Calculated properties

With r²SCAN+rVV10 shifted to the HSE06 gap, we obtain for TiZr2S6 (C2/m) a calculated excess of the optical onset over the energy gap of 0.34 eV, an E_onset (direct absorption, α = 10/μm) of 2.08 eV, a direct contribution to the absorption coefficient at 589 nm of 11 per μm and a photovoltaic efficiency limit of a 0.5 μm film from direct optical transitions of 23.5 %.
Calculations on Ge3AsP2 (C2/m) with r²SCAN+rVV10 shifted to the HSE06 gap yield a calculated excess of the optical onset over the energy gap of 0.46 eV, an E_onset (direct absorption, α = 10/μm) of 2.39 eV, a direct contribution to the absorption coefficient at 589 nm of 7.5 per μm and a photovoltaic efficiency limit of a 0.5 μm film from direct optical transitions of 22.0 %.
With r²SCAN shifted to the HSE06 gap, we obtain for Sc3NTe3 (P21/c) a calculated excess of the optical onset over the energy gap of 0.27 eV, an E_onset (direct absorption, α = 10/μm) of 1.93 eV, a direct contribution to the absorption coefficient at 589 nm of 17 per μm and a photovoltaic efficiency limit of a 0.5 μm film from direct optical transitions of 25.9 %.
Calculations on SnSb2Te4 (R-3m) with r²SCAN+rVV10 shifted to the HSE06 gap yield a calculated excess of the optical onset over the energy gap of 0.16 eV, an E_onset (direct absorption, α = 10/μm) of 0.90 eV, a direct contribution to the absorption coefficient at 589 nm of 110 per μm and a photovoltaic efficiency limit of a 0.5 μm film from direct optical transitions of 11.8 %.
Calculations on SrSbS3 (C2/m) with r²SCAN+rVV10 shifted to the HSE06 gap yield a calculated excess of the optical onset over the energy gap of 0.10 eV, an E_onset (direct absorption, α = 10/μm) of 1.07 eV, a direct contribution to the absorption coefficient at 589 nm of 28 per μm and a photovoltaic efficiency limit of a 0.5 μm film from direct optical transitions of 27.6 %.
With r²SCAN+rVV10 shifted to the HSE06 gap, we obtain for chalcopyrite LiGaTe2 (I-42d) a calculated excess of the optical onset over the energy gap of 0.25 eV, an E_onset (direct absorption, α = 10/μm) of 2.97 eV, a direct contribution to the absorption coefficient at 589 nm of 0.00 per μm and a photovoltaic efficiency limit of a 0.5 μm film from direct optical transitions of 7.6 %.
Calculations on TlRbSe (P2_1/m) with r²SCAN+rVV10 shifted to the HSE06 gap yield a calculated excess of the optical onset over the energy gap of 0.34 eV, an E_onset (direct absorption, α = 10/μm) of 2.79 eV, a direct contribution to the absorption coefficient at 589 nm of 0.00 per μm and a photovoltaic efficiency limit of a 0.5 μm film from direct optical transitions of 14.1 %.
Calculations on HfKCl14 (P1) with r²SCAN+rVV10 shifted to the HSE06 gap yield a calculated excess of the optical onset over the energy gap of 0.01 eV, an E_onset (direct absorption, α = 10/μm) of 1.27 eV and a photovoltaic efficiency limit of a 0.5 μm film from direct optical transitions of 30.6 %.